## tin-doped ZrO2 in the polar Pca2_1 phase, Sn on 25% of cation sites, no applied stress, one quasirandom Zr24Sn8O64 supercell, single-domain homogeneous reversal by way of the T phase (P4_2/nmc)
PBEsol results
remark: not checked against measurements
energy barrier to polarisation reversal, ΔE_b: 31.6 meV per formula unit
end-point energy difference of the switching path (final minus initial) at fixed dopant arrangement: -1.1 meV per formula unit
spontaneous polarization P_s (half the switched charge along c): 41.1 μC/cm2